[PBEsol+DMFT at 600 K with a fixed double counting] CrIr2MoO10 (P1), double counting: fixed, bands: pbesol, kelvin: 600: smaller of the magnetic-ion shares of the valence and conduction band edge states in DMFT, taken as 0 when no gap exists or a wide band sets it = 0.00 %